Calculated properties

compound	space group	theory	net magnetic moment μ [Bohr magnetons per atom]
ScAl(BO₃)₂	R3̄	r²SCAN	0.00
AlSbSe₃	Pmc2₁	HSE06+D3	0.00